Computed values

## a-HfO$_2$ (6.7 OH/nm²), tris(cyclopentadienyl)lanthanum adsorbed on a full inhibitor layer of (dimethylamino)trimethylsilane (bound by SiMe3(NMe2) + H* → SiC3H9* + C2H7N; 2.5 per nm²), less one molecule per cell,, 1.19 nm² periodic slab model
transition-state theory on HSE06-D3(BJ)//r2SCAN+rVV10 results
remark: not checked against measurements; one patch of a glass that a learned potential made; with estimated vibrations
Arrhenius activation energy of molecular desorption (250 °C): 1.48 eV
log10 of the rate constant of molecular desorption in s⁻¹ (150 °C): 1.7
log10 of the rate constant of molecular desorption in s⁻¹ (250 °C): 5.1
log10 of the rate constant of molecular desorption in s⁻¹ (350 °C): 7.4

## methylated amorphous SiO$_2$ as a model for SiOCH, with 2.8 Si–CH$_3$ nm⁻² and 1.4 OH nm⁻², H2 adsorbed on a full inhibitor layer of butanoic acid (bound by nPrCOOH + OH* → C4H7O2* + H2O; 0.7 per nm²), 1.45 nm² periodic slab model
transition-state theory on optB88-vdW//r2SCAN+rVV10 results
remark: r2SCAN+rVV10 missed its lab check on layers' densities and losses; one patch of a glass that a learned potential made; the slab may have a lower form
Arrhenius activation energy of molecular desorption (250 °C): 0.07 eV
log10 of the rate constant of molecular desorption in s⁻¹ (150 °C): 11.3
log10 of the rate constant of molecular desorption in s⁻¹ (250 °C): 11.5
log10 of the rate constant of molecular desorption in s⁻¹ (350 °C): 11.6
log10 of the rate constant of molecular desorption in s⁻¹ (450 °C): 11.7